First-principles data

- gas-phase reaction ReCl5 → ReCl4 + Cl: PBE0-D3(BJ) initial-state Re-Cl bond length for the ligand that is lost 2.298 Å, sum of Wiberg-Mayer bond orders to the leaving ligand 0.79, reciprocal of the compliance constant of the bond that breaks 221 N/m, net Bader charge on the leaving group in the reactant -0.47 e, electronic dissociation energy to unrelaxed fragments 373 kJ mol⁻¹